O24Sb14W (P1, #1) by HSEsol => formation enthalpy -1.35 eV per atom
Cu2GeS3TeZn (Cm, #8) by Boltzmann equation in r2SCAN => off-diagonal share of the lattice thermal conductivity at 300 K from r2SCAN Boltzmann transport 1.76 %, highest-to-lowest directional ratio of lattice thermal conductivity κ_l at 300 K obtained by solving the BTE with r2SCAN force constants 1.25, minimum principal component of κ_ph(300 K) from the BTE at the r²SCAN level 5.88 W/m-K, mode-averaged phonon linewidth normalized by frequency at 300 K with the r2SCAN meta-GGA 2.8 %, Tr(κ_L)/3 at 300 K from DFT (r2SCAN) and the Boltzmann transport equation 6.52 W/m-K